Calculated properties

Formula, Symmetry, Case, Functional, Remark, Result, experimental value
SnS2 (tin disulfide), "R-3m, No. 166", "Zr_Sn center (site 1 of 2), 1/12 substitution", r2SCAN+D3(BJ), doubtful, unit-cell parameter c 53.57 Å, -
KSnFBr2, "P21/m, No. 11", "isolated sheet, 2 monolayers", rVV10, -, EA 3.16 eV, -
CaMg2Cu2, "I4/mmm, No. 139", "Ca_Mg^{×} center, 25-atom supercell, referenced to the pure elements", GGA-PBEsol, -, defect formation energy 0.42 eV, -
Cu2HgGeTeS3, "Cm, No. 8", -, GGA-PBEsol, -, mixing enthalpy with respect to I-42m Cu2HgGeS4 and I-42m Cu2HgGeTe4 25.21 meV/atom, -
HfZrN2, "P-6m2, No. 187", -, LDA, -, density of states within about 0.4 eV of the Fermi energy 0.247 states/eV per atom, -
LaScC, "Pmmn, No. 59", "(010) face, 13.7-Å-thick slab", GGA-PBEsol, -, surface energy γ 0.93 J/m2, -
HfRhCuAl, F-43m, "Zr substituting for Hf, 1 in 8", r²SCAN, -, lattice parameter a 6.232 Å; mean dopant–neighbour distance over the 8 closest atoms 2.722 Å; relative change in volume per atom 0.273 %, -
Sc5MnCu4, "P4/mmm, No. 123", -, HSE, -, computed bandgap 0.00 eV, -
RbAgO2, "C2/c, No. 15", "(100) face, 6.5-Å-thick slab", HISS, -, ionization energy 4.82 eV, -
Ge2N2O, Cmc21, "Se substituting for N, 1 in 16", LDA, doubtful: it includes the strain energy of another functional's geometry, ΔE_sub 3.25 eV, -
scheelite-type barium molybdate, "I41/a, No. 88", "Mg_Mo center, 1/4 substitution", DD-RSH-CAM, doubtful: the result may owe much to the strain of another method's geometry, computed largest gap near EF 4.402 eV; computed HOMO-LUMO gap 4.402 eV; net μ_spin per cell 2 μ_B; maximum local spin moment 0.599 μ_B, "undoped BaMoO4 (scheelite, I41/a): optical gap = 4.5 eV (powder, ball-milled 5 h at 500 rpm, crystallite size 24 nm, UV-Vis absorption)"
Mg3FeO4, Pm-3m, -, LAK, -, density of states within about 0.4 eV of the Fermi energy 0.321 states/eV per atom; spin polarization near the Fermi level -100 %; maximum local spin moment 3.672 μ_B, -
W2S2SeTe, "P3m1, No. 156", -, r2SCAN+rVV10, -, lattice parameter a 3.284 Å; unit-cell parameter c 26.26 Å, -
Ba2HgPSb, "P-1, No. 2", "V_Hg^{×} center, simulation box of 30 atoms", GGA-PBEsol, -, computed largest gap near EF 0.445 eV; computed HOMO-LUMO gap 0.445 eV, -
TiS2 (titanium disulfide), "I41/amd, No. 141", "Mn_Ti center, 1/8 substitution", HSE, "doubtful: the moment doesn't fit the electron count, so bands are partly filled on this k-mesh", computed HOMO-LUMO gap 0.000 eV; net μ_spin per cell 2.5 μ_B; maximum local spin moment 3.225 μ_B, -
Sc5GeSe3S2, Cm, -, r²SCAN, -, compression modulus 76 GPa, -